{"compound": "orthorhombic ordered NaBr0.5I0.5", "space_group": "Imma, No. 74", "method": "HSEsol", "volume per atom [Å^3/atom]": 29}
{"compound": "trigonal Hg2MgSSe2", "space_group": "P3m1, No. 156", "method": "r²SCAN+rVV10", "density of electronic states g(E) within roughly 0.2 eV on either side of the Fermi level [states/eV per atom]": 0.339}
{"compound": "Ti3WAl2", "space_group": "P4/mmm", "method": "PBEsol", "volume per atom [Å^3/atom]": 16}
{"compound": "trigonal Al2GaP3", "space_group": "P3m1, No. 156", "system": "+1.6% [0001] uniaxial strain", "method": "PBEsol", "strain energy [meV atom⁻¹]": 2.362, "uniaxial tensile stress (negative in compression) [GPa]": 2.384}
{"compound": "tetragonal NiMo2", "space_group": "I4/mcm, No. 140", "method": "PBEsol", "density of electronic states g(E) within roughly 0.2 eV on either side of the Fermi level [states/eV per atom]": 1.043}
{"compound": "rhombohedral PbCaLi2Cl6", "space_group": "R3, No. 146", "system": "+1.5% [0001] uniaxial strain", "method": "HSE06", "length of lattice vector a [Å]": 6.803, "lattice parameter c [Å]": 18.60, "theoretical density [g/cm3]": 3.167, "average nearest-neighbor distance ⟨dNN⟩ [Å]": 2.547, "shortest center-to-vertex distance in the Cl coordination polyhedron [Å]": 2.440, "largest Cl–ligand distance in the first coordination shell [Å]": 2.908}
{"compound": "Nb5Ru", "space_group": "Cmmm", "system": "+4.5% shear strain between [001] and [100]", "method": "PBEsol", "calculated electronic band gap [eV]": 0.0}
{"compound": "hexagonal Cd3Au2Y3", "space_group": "P-62m, No. 189", "method": "LDA", "remark": "doubtful", "density of electronic states g(E) within roughly 0.2 eV on either side of the Fermi level [states/eV per atom]": 0.829}
{"compound": "hexagonal close-packed aluminum", "system": "+0.8% [0001] uniaxial strain", "method": "r2SCAN", "lattice parameter c [Å]": 4.668, "theoretical density [g/cm3]": 2.790, "measured": "unstrained Al (phase not stated): density 2.7 g/cm³ (4.2 K, 99.7% purity)"}
{"compound": "orthorhombic Cu3Pd4Pt", "space_group": "Pmmm, No. 47", "system": "using the PtAu4Cu3 cell parameters", "method": "PBEsol", "calculated electronic band gap [eV]": 0.0}
{"compound": "orthorhombic IrGd5LaSe2", "space_group": "Amm2, No. 38", "method": "PBEsol", "formation energy from the elements [eV/atom]": -1.0}
{"compound": "trigonal ordered GeS0.5Te1.5", "space_group": "P-3m1, No. 164", "system": "using the Hf2STe3 cell parameters", "method": "rev-vdW-DF2", "average nearest-neighbor distance ⟨dNN⟩ [Å]": 2.721, "Ge-site bond length averaged over the 6 nearest neighbours [Å]": 2.767}
{"compound": "orthorhombic InAuCuPd", "space_group": "Pmmm, No. 47", "system": "P = 1.5 GPa", "method": "r2SCAN", "largest Pd–ligand distance in the first coordination shell [Å]": 2.875, "ΔV/V0 [%]": -1.028}
{"compound": "monoclinic C10Br8N2", "space_group": "P2_1/c, No. 14", "system": "P = 1 GPa", "method": "r²SCAN+D3(BJ)", "volume per atom [Å^3/atom]": 19}
{"compound": "tetragonal DyCd3", "space_group": "I4/mmm, No. 139", "system": "+1.2% [110] uniaxial strain", "method": "SevenNet-l3i5 (machine-learned potential)", "remark": "doubtful", "strain energy [meV atom⁻¹]": 0.100, "uniaxial tensile stress (negative in compression) [GPa]": 0.111}
{"compound": "orthorhombic MgCd3S2Se2", "space_group": "Cmmm, No. 65", "system": "under uniaxial strain of +1% in the [010] direction, other dimensions fixed", "method": "HSE06", "calculated electronic band gap [eV]": 0.5}